DFT results

formula  space group  method  VRH shear modulus G [GPa]  Young's modulus (Voigt–Reuss–Hill average) [GPa]  elastic tensor component C$_{11}$ [GPa]  elastic tensor component C$_{12}$ [GPa]  elastic tensor component C$_{13}$ [GPa]  elastic tensor component C$_{33}$ [GPa]
CaRh$_{3}$InGe  P-6m2  PET-MAD-S 1.6 (machine-learned potential)  51.30  135.0  161.4  72.68  106.3  258.1